DFT results

Ag3Cu2PuO6 in C2/m, No. 12 by r2SCAN => electron density-of-states effective mass 25 m_0, effective conduction band density of states (300 K) 3.1e+21 cm⁻³, energy separation to the next conduction band of the same spin 0.00 eV, hole mass 4.4 m_0, mdh* 5.0 m_0, Nv at 300 K 2.8e+20 cm⁻³
Hf2VPd in P4/mmm, No. 123 by r2SCAN => compression modulus 138 GPa
Ra2AmF8 in C2/m, No. 12 by r2SCAN => net spin moment 0.45 μB/atom
Ca2In3Ge2 in Cmmm, No. 65 by r2SCAN => maximum ρλ over the transport axes 18.8 ×10⁻¹⁶ Ω m²